Computed values

hydroxylated m-HfO2(-111) surface with terminal OH, bridging OH and H2O coverages of 2.3, 2.3 and 2.3 nm⁻², C atom (bonded to 3 H and N; one of 4 alike) of intact adsorbed Hf(NEtMe)4, adsorption density 0.76 nm⁻² | PBEsol ΔSCF on r2SCAN+rVV10 geometries (remark: its lab check passed, but had no case like this; at best metastable, as a reacted form is lower; a bond of the surface opens) | C 1s BE (vs. E_vac of the adsorbate-free surface, one-point calibration to experiment) 289.88 eV
am-Al2O3 with a surface OH concentration of 7.2 per nm², C atom (in a molecule with no bond to the surface; bonded to 3 C and Pt) of intact adsorbed Pt(MeCp)Me3, adsorption density 0.90 nm⁻² | r2SCAN ΔSCF on r2SCAN+rVV10 geometries (remark: its lab check passed, but had no case like this; one small patch, and a learned potential made the glass; the surface is metastable, as it has a lower form) | C 1s BE (vs. E_vac of the adsorbate-free surface, one-point calibration to experiment) 289.79 eV